According to PET-MAD-S 1.6 (machine-learned potential), Nb₅Ta₂ in I4/mmm (+2% (001) biaxial strain, out-of-plane dimension fixed) has an energy relative to the unstrained cell of 11.01 meV/atom and a mean in-plane stress, positive in tension of 4.794 GPa.